* PrTh (R-3m): r2SCAN meta-GGA E_f 0.01 eV/atom
* Fe4Al3 (I4/mmm): r2SCAN meta-GGA V/N 12.5 Å^3/atom
* CoNiAs2 (P-3m1), (10-11) surface: r2SCAN meta-GGA E_vac − EF 4.92 eV
* V4GaSnC2 (P-6m2): r2SCAN meta-GGA (remark: the magnetic order is undecided) highest magnetic moment on any atom 0.27 μ_B, magnetization 0.00 T, magnitude of the spin polarisation P at the Fermi energy 0.00 %, ferromagnetic stabilization energy relative to the lowest competing magnetic order -1 meV per magnetic atom
* Th3Ni4Ge4 (Immm): r2SCAN meta-GGA shear modulus of elasticity 56 GPa, Young's modulus E 148 GPa
* Sc6MnRu5 (Immm), (011)-oriented surface: r2SCAN meta-GGA surface energy γ 1.71 J m-2
* Pr5AgSn3 (P63/mcm), (0001)-oriented surface: r2SCAN+rVV10 surface energy γ 1.03 J m-2
* ordered InSb0.125As0.875 (F-43m), point defect S_As: a hydrogen-like model (on r2SCAN+rVV10's band mass) (remark: a hydrogen-like estimate) HSE06 donor charge transition level below the conduction band minimum 0.00 eV, HSE06 energy separation between the deepest defect level and the nearest band edge 0.00 eV